| Formula | Symmetry | Case | Functional | DOS near EF (about ±0.4 eV) [states/eV per atom] |
|---|---|---|---|---|
| Ba2Au5Ge3 | P-4m2, tetragonal | neutral point defect V_Au (site 2 of 4), 30-atom cell | HSE06 hybrid DFT | 0.287 |